DFT results

Calculations on the product complex of the gas-phase ligand exchange Sn(N(CH3)2)4 + Zn(C2H5)2 → Sn(N(CH3)2)3(C2H5) + Zn(N(CH3)2)(C2H5) (singlet) with ωB97X-D3(BJ) yield a Zn-N bond distance (bond that forms during the reaction) of 1.98 Å and a Mayer bond order of the new Zn–N bond made by the reaction of 0.52.